Calculated properties

Task: estimate the LDA result for NbCo2Zn [Fm-3m] (-1.2% biaxial strain in the (001) plane) (remark: doubtful).
Answer: strain-induced change in total energy -2.317 meV per atom and direction-averaged in-plane stress σ_ip (positive for tension) 2.183 GPa

Q: What does PBEsol give for CuAu-ordered AlGaN2 [P-4m2] (remark: without LO-TO splitting)?
A: The highest phonon wavenumber at q = 0 (without LO–TO splitting) is 687 1/cm.